* InGaZnO<sub>4</sub> in the amorphous state, Ga atom (bonded to 4 O; 2.86 Å from the defect) at interstitial H (charge +1; as a hydroxyl; nearest metals Ga at 2.5 Å, Ga at 2.6 Å, In at 2.6 Å, Ga at 2.9 Å and Zn at 3.1 Å): LAK on r²SCAN geometries (remark: such values missed their lab check; a learned potential made the glass) nuclear quadrupole coupling constant C_Q of ⁷¹Ga -10.7 MHz